DFT results

According to ωB97X-D3(BJ), gaseous RhCp(CO)(NCMe) (name: (acetonitrile)(carbonyl)(cyclopentadienyl)rhodium) has a smallest rhodium–carbon internuclear separation (central atom to ligand) of 1.835 Å, a maximum Rh–C distance (central atom to ligand) of 2.304 Å, a Rh–N interatomic distance of 2.009 Å, an angle subtended at Rh by C and the cyclopentadienyl ring centre of 136 deg, an angle C-Rh-N of 91 deg and a cyclopentadienyl–rhodium–nitrogen angle of 132 deg.